First-principles data

Calculations on the (001) facet of cubic C₂N₂ (oxalonitrile) (Pa3̄) (atoms: as cut, against: Si) with band alignment (HSE06, as a correction to r²SCAN+rVV10) yield an electron barrier height Φ_e from silicon calculated with the HSE06 hybrid functional of 0.62 eV, a VBO relative to Si (HSE06, positive for a VBM below that of Si) of 4.61 eV and a minimum band offset relative to silicon (HSE06) of 0.62 eV.